formula	theory	remark	result
single Fe atom adsorbed on Co(0001)	transition-state theory on r2SCAN+rVV10 with RPBE's prefactor	this method missed its lab check on barriers; only a scale, as the barrier is under 3 kT	Γ_hop per path in the easiest direction at 250 °C 2.2e+11 s⁻¹; Γ_hop per path in the easiest direction at 400 °C 3.8e+11 s⁻¹
a single Ru adatom on Ta(110) with Ni in a quarter of its top layer	transition-state theory on RPBE with PBEsol's prefactor	not checked against measurements; the added element's arrangement is assumed	Γ_hop per path in the easiest direction at 25 °C 0.00030 s⁻¹; Γ_hop per path in the easiest direction at 100 °C 0.49 s⁻¹; Γ_hop per path in the easiest direction at 250 °C 2300 s⁻¹; Γ_hop per path in the easiest direction at 400 °C 250000 s⁻¹
a single W adatom on two layers of pseudomorphic Ta on W(110)	transition-state theory on PBEsol with r2SCAN+rVV10's prefactor	not checked against measurements; the added element's arrangement is assumed	Γ_hop per path in the easiest direction at 25 °C 15 s⁻¹; Γ_hop per path in the easiest direction at 100 °C 2600 s⁻¹; Γ_hop per path in the easiest direction at 250 °C 930000 s⁻¹; Γ_hop per path in the easiest direction at 400 °C 2.4e+07 s⁻¹
a single Ru adatom on Ru(0001) under 3% of biaxial compression	transition-state theory on r2SCAN+rVV10	not checked against measurements; functionals disagree on its spin	Γ_hop per path in the easiest direction at 25 °C 1.2e+07 s⁻¹; Γ_hop per path in the easiest direction at 100 °C 1.4e+08 s⁻¹; Γ_hop per path in the easiest direction at 250 °C 2.2e+09 s⁻¹; Γ_hop per path in the easiest direction at 400 °C 1.1e+10 s⁻¹
single Au atom adsorbed on Cu(111)	transition-state theory on PBEsol with r2SCAN+rVV10's prefactor	the same calculation in r2SCAN+rVV10 missed its lab check on barriers; only a scale, as the barrier is under 3 kT	Γ_hop per path in the easiest direction at 25 °C 1e+11 s⁻¹; Γ_hop per path in the easiest direction at 100 °C 1.6e+11 s⁻¹; Γ_hop per path in the easiest direction at 250 °C 2.9e+11 s⁻¹; Γ_hop per path in the easiest direction at 400 °C 3.9e+11 s⁻¹
Cu adatom on bare TiN(100)	transition-state theory on rev-vdW-DF2 with r2SCAN+rVV10's prefactor	the same calculation in r2SCAN+rVV10 missed its lab check on barriers; the program warned about an electronic state; only a scale, as the barrier is under 3 kT	Γ_hop per path in the easiest direction at 25 °C 1.1e+12 s⁻¹; Γ_hop per path in the easiest direction at 100 °C 1.2e+12 s⁻¹; Γ_hop per path in the easiest direction at 250 °C 1.4e+12 s⁻¹; Γ_hop per path in the easiest direction at 400 °C 1.5e+12 s⁻¹
a single Si adatom on Si(111), with one H on each top Si atom	transition-state theory on r2SCAN+rVV10	this method missed its lab check on barriers; it has partly or wholly broken a bond of the surface; the prefactor is assumed, and may be tenfold off	Γ_hop per path in the easiest direction at 25 °C 1.2e-08 s⁻¹; Γ_hop per path in the easiest direction at 100 °C 0.00021 s⁻¹; Γ_hop per path in the easiest direction at 250 °C 17 s⁻¹; Γ_hop per path in the easiest direction at 400 °C 9300 s⁻¹
single N atom adsorbed on Ir(111)	transition-state theory on PBEsol with r2SCAN+rVV10's prefactor	the same calculation in r2SCAN+rVV10 missed its lab check on barriers	Γ_hop per path in the easiest direction at 25 °C 3.1 s⁻¹; Γ_hop per path in the easiest direction at 100 °C 1000 s⁻¹; Γ_hop per path in the easiest direction at 250 °C 770000 s⁻¹; Γ_hop per path in the easiest direction at 400 °C 3e+07 s⁻¹